## α-cristobalite SiO2(101) surface with 4.9 single silanol groups per nm², band of the bend of CH bonded to two C and Hf (mixed with the C-C stretch of CH bonded to two C and Hf; the 3rd highest in wavenumber of 6 such; 4 modes per cell) at the reacting site after the step O-H* + HfCp2Me2 → O-Hf(C5H5)2Me* + CH4, 1.6 nm² cell
rev-vdW-DF2 results
remark: such values missed their lab check in r2SCAN+rVV10; the product may have lower forms
mean harmonic wavenumber weighted by IR intensity: 1054 cm⁻¹